Calculated properties

At the DD-PBE0 level, interstitial hydrogen in amorphous InGaZnO4 quenched at 3 K/ps (168-atom sample no. 3) (remark: a learned potential made the glass; the activation energy is too high, to judge by measurements) shows a minimax barrier for long-range diffusion starting at the lowest-energy site, charge state +1 of 1.14 eV.